Calculated properties

Formula	System	Functional	Remark	Result
amorphous indium gallium zinc oxide with an atomic ratio of In:Ga:Zn = 5:1:6	O atom (bonded to 1 In, 1 Ga and 1 Zn; 3.28 Å from the defect) at an O vacancy holding one H (charge +1; as H on metal; the missing O was bonded to 2 In and 2 Zn; nearest metals Zn at 2.0 Å, In at 2.2 Å, Zn at 2.2 Å, In at 2.3 Å and Ga at 3.7 Å)	LAK on r2SCAN geometries	such values missed their lab check; a learned potential made the glass	quadrupole coupling C_Q of ¹⁷O 5.86 MHz
amorphous InGaZnO4 of low density (5.24 g/cm³)	O atom (bonded to 1 In, 1 Ga and 1 Zn at 1.81 to 2.09 Å), defect-free, quenched sample 7	r²SCAN	such values missed their lab check; a learned potential made the glass	quadrupole coupling C_Q of ¹⁷O 5.14 MHz; field-gradient asymmetry η 0.27
amorphous-phase Ga2O3	O atom (bonded to 3 Ga; 2.45 Å from the defect) at interstitial H (charge -1; as H on metal; nearest metals Ga at 1.6 Å, Ga at 1.7 Å, Ga at 2.5 Å, Ga at 2.6 Å and Ga at 3.2 Å)	r²SCAN	such values missed their lab check; a learned potential made the glass; usually not the lowest form at this charge	quadrupole coupling C_Q of ¹⁷O 5.58 MHz; field-gradient asymmetry η 0.44
amorphous-phase In2O3	O atom (bonded to 3 In at 2.05 to 2.15 Å), quenched, defect-free, sample ID 1	HSE06 on r2SCAN geometries	such values missed their lab check; a learned potential made the glass	quadrupole coupling C_Q of ¹⁷O 5.54 MHz
amorphous indium gallium zinc oxide with an atomic ratio of In:Ga:Zn = 1:2:1	O atom (bonded to 2 Ga and 1 Zn; 2.91 Å from the defect) at an O vacancy holding one H (charge +1; as H on metal; the missing O was bonded to 1 In, 1 Ga and 1 Zn; nearest metals Ga at 1.8 Å, In at 2.1 Å, Zn at 2.5 Å, Ga at 2.8 Å and Zn at 3.4 Å)	r²SCAN	such values missed their lab check; a learned potential made the glass	quadrupole coupling C_Q of ¹⁷O 5.13 MHz; field-gradient asymmetry η 0.63
amorphous In-Ga-Zn oxide (In:Ga:Zn = 2:1:1)	O atom (bonded to 1 In, 2 Ga and 1 Zn; 2.53 Å from the defect) at interstitial H (charge -1; as a hydroxyl; nearest metals Zn at 2.5 Å, Zn at 2.6 Å, In at 2.6 Å, In at 2.8 Å and Ga at 2.8 Å)	r²SCAN	such values missed their lab check; a learned potential made the glass; metals trap two of the electrons, and in HSE06 such forms are almost never as stable as charge +1; includes a lasting rearrangement of the glass; the sign means little, as η is near 1	quadrupole coupling C_Q of ¹⁷O 3.71 MHz; field-gradient asymmetry η 0.94
amorphous indium gallium zinc oxide with an atomic ratio of In:Ga:Zn = 4:2:3	O atom (bonded to 2 In and 2 Ga; 3.41 Å from the defect) at an O vacancy holding two H (charge 0; as two H on metals; the missing O was bonded to 4 In; nearest metals In at 2.1 Å, In at 2.2 Å, In at 2.6 Å, In at 2.6 Å and In at 3.3 Å)	HSE06 on r2SCAN geometries	such values missed their lab check; a learned potential made the glass	quadrupole coupling C_Q of ¹⁷O -2.13 MHz
amorphous indium gallium zinc oxide with an atomic ratio of In:Ga:Zn = 3:1:2	O atom (bonded to 3 In; 2.08 Å from the defect) at interstitial H (charge -1; as a hydroxyl; nearest metals Zn at 2.3 Å, In at 2.4 Å, In at 2.7 Å, In at 2.8 Å and In at 3.0 Å)	r²SCAN	such values missed their lab check; a learned potential made the glass; metals trap two of the electrons, and in HSE06 such forms are almost never as stable as charge +1; includes a lasting rearrangement of the glass	quadrupole coupling C_Q of ¹⁷O 5.58 MHz; field-gradient asymmetry η 0.17